Calculated properties

Formula; Space group; System; Method; Remark; Result
Au5CuSn6; P-3m1; -; vdW-DF-C09; -; density of states within about 0.4 eV of the Fermi level 0.326 states/eV per atom
MoW2NbS8; P3m1, trigonal; neutral Nb_W (site 2 of 2), cell size N_atoms = 36; PBE+D3(BJ); -; density of states within about 0.4 eV of the Fermi level 0.265 states/eV per atom
MAX-phase GaTi2C; -; -; PBEsol; -; density of states within about 0.4 eV of the Fermi level 0.380 states/eV per atom
In3NAs2; P3m1; S substituting for N, 1 in 4; r2SCAN; -; density of states within about 0.4 eV of the Fermi level 0.094 states/eV per atom
D023 zirconium trialuminide; I4/mmm, tetragonal; -; SCAN; -; density of states within about 0.4 eV of the Fermi level 0.255 states/eV per atom
Ag3Co3Sb2; P4mm, tetragonal; Sn_Sb (13-fold site), x_Sn = 25%; PBEsol; -; "density of states within about 0.4 eV of the Fermi level 0.889 states/eV per atom; spin polarisation near the Fermi level -44.87 %; net spin moment of the cell 7.505 μB; largest spin moment on one atom 1.587 μB"
Al2Au2EuK; Cm, monoclinic; -; r2SCAN+D3(BJ); doubtful; "density of states within about 0.4 eV of the Fermi level 0.756 states/eV per atom; spin polarisation near the Fermi level 53.26 %"
ordered Cd0.75Mg0.25Se; R-3m, rhombohedral; neutral V_Cd (site 1 of 2), cell size N_atoms = 32; PBEsol; -; density of states within about 0.4 eV of the Fermi level 0.454 states/eV per atom
NiPtMo; Imm2, orthorhombic; -; RPBE; -; density of states within about 0.4 eV of the Fermi level 0.680 states/eV per atom
ordered NbS0.5Se1.5; P3m1, trigonal; -; r2SCAN+rVV10; doubtful; density of states within about 0.4 eV of the Fermi level 0.684 states/eV per atom
MnTe (manganese monotelluride); P63/mmc, hexagonal; (11-20)-oriented surface, t_film = 8.3 Å; LDA; not the ground state; "density of states within about 0.4 eV of the Fermi level 1.100 states/eV per atom; spin polarisation near the Fermi level -29.16 %; largest spin moment on one atom 3.488 μB"
NbTa2Ge6; C222, orthorhombic; -; r2SCAN; -; density of states within about 0.4 eV of the Fermi level 0.315 states/eV per atom